Simulation summary

With DFT (r2SCAN), we obtain for a carbon dopant on an oxygen site (C_O) in monoclinic Ga2O3 (O site type: 3 × Ga at mean 1.87 Å, spin polarization 1 μB at q = +5 and 0 μB at q = +4) (remark: it has rearranged away from the named sites; the same atoms are lower as another defect; an unsure charge correction; one charge would lose its carrier to a band; this method missed its lab check) a (5+/4+) transition level above the valence band of -0.30 eV and a (5+/4+) transition level below the conduction band of 3.32 eV.
Calculations on the reaction 1/2 Co2(CO)8(g) → Co(s) + 4 CO(g) with rev-vdW-DF2 (remark: this method missed its lab check, putting depositions too far uphill) yield a ZPE-uncorrected reaction energy (electronic energies only) of 3.22 eV, a Gibbs free energy of reaction at 200 °C and 1 bar partial pressure of each gas of 0.56 eV, a Gibbs free energy of reaction at 300 °C and 1 bar partial pressure of each gas of 0.05 eV and a Gibbs free energy of reaction at 400 °C and 1 bar partial pressure of each gas of -0.44 eV.
Calculations on the reaction cyclo[C(CO)CHCHCHCH]* → cyclo[CCHCHCHCH]* + CO* on Rh(211) with harmonic transition-state theory on RPBE//rev-vdW-DF2 yield a log10 of the forward rate coefficient in s⁻¹ at 200 °C of 5.9, a log10 of the forward rate coefficient in s⁻¹ at 300 °C of 7.3, a log10 of the forward rate coefficient in s⁻¹ at 400 °C of 8.2, a log10 of the backward rate constant in site⁻¹ s⁻¹ at 300 °C and unit coverages of 0.3 and a base-10 logarithm of the reactive sticking coefficient at 300 °C of 0.0.
Calculations on interstitial hydrogen (H_i) diffusion in MoN (space group Pnma, no. 62) with r²SCAN+rVV10 on rescaled r²SCAN geometries (remark: not checked against measurements) yield a diffusion barrier in the (100) plane without zero-point correction of 0.64 eV and an Em in the (100) plane (incl. r2SCAN ZPE) of 0.67 eV.
Calculations on magnesium-doped Hf0.5Zr0.5O2, monoclinic P21/c polymorph, 3.12% cation-site substitution, 1.56% of O sites vacant as compensation (Zr16Hf15MgO63 SQS supercell, one configuration, matched to the polar phase's (111) plane at +2% biaxial strain, own lowest-energy orientation) with r²SCAN+rVV10 yield an average QTAIM atomic charge of Mg of 1.77 e, an average QTAIM atomic charge of Hf of 2.72 e, an average QTAIM atomic charge of Zr of 2.68 e and an average QTAIM atomic charge of O of -1.35 e.
With B3LYP-D4/C-PCM, we obtain for the intermediate in the aqueous cleavage of the Si-O bond of Si(OH)3-OSiH3 (a cluster model of SiO2) by HF2⁻ (no further explicit waters, etchant at 1 mol/L, associative path; at this point: adduct) a distance between the central Si and the leaving O of 1.674 Å, a length of the new Si-F bond of 1.757 Å and an entering group–reaction centre–leaving group bond angle of 90 degrees.
With HISS + transition-state theory with r²SCAN prefactors, we obtain for oxygen vacancy in amorphous In–Ga–Zn–O (In:Ga:Zn = 2:1:2) (S3 (161-atom structural model)) (remark: a learned potential made the glass; not checked against measurements) an Ea of defect diffusion in charge state +2, 100–400 °C of 1.60 eV and a base-10 logarithm of the diffusivity prefactor D0 in cm²/s in the +2 charge state, 100–400 °C of -0.9.
With DFT (r2SCAN), we obtain for an In atom (bonded to 5 O and 1 H; to 5 O without the defect; 1.91 Å from the defect) at interstitial H (charge -1; as H on metal; nearest metals Ga at 1.6 Å, In at 1.9 Å, Ga at 2.7 Å, Zn at 3.1 Å and Ga at 3.2 Å) in amorphous In-Ga-Zn oxide (In:Ga:Zn = 2:2:1) (remark: such values missed their lab check, which had only other elements; a learned potential made the glass; usually not the lowest form at this charge) an indium-115 quadrupolar coupling C_Q of -161 MHz and a ηQ of 0.70.
Calculations on W on In's site next to a vacancy of In in InGaZnO4 (space group P2/m) (Ga and Zn ordered in rows, charge +1, spin 1/2, on the In site with 6 O at a mean 2.19 Å and the In site with 6 O at a mean 2.19 Å, about C1 symmetry, nucleus: In with 6 O at 2.13 to 2.24 Å, 5.06 Å from the atom with the most spin) with r²SCAN on HSE06 geometries (remark: the isotropic part lacks core polarization) yield a ¹¹⁵In isotropic hyperfine constant of -6.00 MHz and a ¹¹⁵In dipolar hyperfine coupling T (A∥ = A_iso + 2T) of 0.26 MHz.
Calculations on B on As's site in zinc-blende InAs (space group F-43m) (charge -2, no free-carrier scattering, 1e20 defects/cm³) with r²SCAN + T-matrix and Boltzmann transport (remark: this method missed its lab check on dopants that give free carriers; the defect's scattering is probably a little low; the host's gap nearly or wholly closes in this functional) yield a decrease in the lattice contribution to the thermal conductivity at 300 K of 26 % and an additional thermal resistivity at 300 K of 14 m K/kW.
With r²SCAN ΔSCF on r²SCAN+rVV10 geometries, we obtain for a surface O atom (bonded to 3 Al; accepting an H bond from O; 2.9 Å below the adsorbate-free surface's top heavy atom) beside reacted PCl3 (split into Cl2P (on O) and HCl (with H from the slab, with no bond to the surface)) on amorphous Al2O3 with 7.2 OH per nm² (coverage 0.90 per nm²) (remark: its lab check passed, but had no case like this; one small patch, and a learned potential made the glass; the surface is metastable, as it has a lower form; other products may be lower) an O 1s binding energy (referenced to the vacuum level of the adsorbate-free surface, calibrated to one measured line) of 535.94 eV, an O 1s chemical shift referenced to the substrate's own O 1s line of -0.09 eV, an O 1s BE shift from the substrate line (initial-state part only) of -0.14 eV and a final-state relaxation term in BE(O 1s) − BE(substrate O 1s) of 0.05 eV.
With rev-vdW-DF2, we obtain for an adlayer of MoCp on Si-terminated hexagonal MoSi2(10-11) (1.78 nm² cell) (remark: not checked against measurements; the surface itself rearranges; may be far too high, as forms that rebuild the surface were set aside) an average formation energy per adsorbate with respect to solid Mo, CH4 gas and H2 gas, 3.9 adsorbates/nm² of 4.72 eV.